DFT results

Q: What does r2SCAN give for BaSr6Ca [C2/m]?
A: The Sr–Sr nearest-neighbor distance is 4.14 Å, the Sr–Ca nearest-neighbor distance is 4.18 Å and the Ba–Ba nearest-neighbor distance is 4.31 Å.